DFT results

Calculations on Ti2VSi2 [P4/mbm] (+0.5% [110] uniaxial strain) with MACE-MPA-0 (machine-learned potential) (remark: without LO-TO splitting) yield a highest-frequency Γ mode without LO–TO splitting of 418 cm⁻¹.